First-principles data

HSE06 gives MgZnSn3O8 in Cm a theoretical widest gap in the density of states around E_F of 3.755 eV and a theoretical HOMO-LUMO energy gap ΔE_HL of 3.755 eV.
HSE06 predicts that As substituting for Sb in Al1 In1 P1 Sb1 in P222_1, No. 17 (12.5% As-doped) has a theoretical widest gap in the density of states around E_F of 1.000 eV and a theoretical HOMO-LUMO energy gap ΔE_HL of 1.000 eV.
HSE06+D3(BJ) gives H3 I1 Li1 N1 in P2_1, No. 4 a theoretical widest gap in the density of states around E_F of 5.251 eV and a theoretical HOMO-LUMO energy gap ΔE_HL of 5.251 eV.
r²SCANh predicts that Zr substituting for Ti (site 1 of 4) in Ge3 Pt4 Si1 Ti4 in R3m, No. 160 (on 1 of 12 sublattice sites) has a theoretical widest gap in the density of states around E_F of 1.663 eV and a theoretical HOMO-LUMO energy gap ΔE_HL of 1.663 eV.